First-principles data

formula & space group & case & functional & frequency of the lowest Γ-point optical mode (negative values denote imaginary frequencies) [cm⁻¹] \\
\hline
SrCdCu4O6 & Pmm2 & +2.4% biaxial strain in the (001) plane & MACE-MPA-0 (machine-learned potential) & 48.73 \\
InGaS2Se & #8 & - & DFT-PBEsol & 29.02 \\